Computed values

Q: What does RPBE//r²SCAN+rVV10 give for the reaction O-H* + AlH3(NEtMe2) → O-AlH2(NEtMe2)* + H2 (first ligand exchange) on α-cristobalite SiO2(101) with 4.9 single silanols per nm² (1.63 nm² cell) (remark: not checked against measurements)?
A: The energy of adsorption of the unreacted species (exothermic taken as negative) is -0.13 eV, the reaction energy from separated reactants to separated products is -1.33 eV, the ΔE (separated reactants → adsorbed products, before desorption) is -1.31 eV and the desorption energy of the gas-phase product is -0.01 eV.